Simulation summary

| crystal | symmetry | measured | functional | remark | formation energy from the elements [eV/atom] |
|---|---|---|---|---|---|
| cubic Ag₂HgSn | F4̄3m, #216 | - | PET-OMAD-S (machine-learned potential) | - | 0.09 |
| WS2 | P63/mmc | formation enthalpy = -259.4 kJ/mol (C7, 298.15 K) | r2SCAN | doubtful: it includes the strain energy of another functional's geometry | -0.93 |
| GaAlO3 | R32 | - | MACE-MPA-0+D3(BJ) (machine-learned potential) | - | -2.66 |
| rhombohedral CNTaZr | R3m, #160 | - | PET-OMAD-S (machine-learned potential) | - | -1.27 |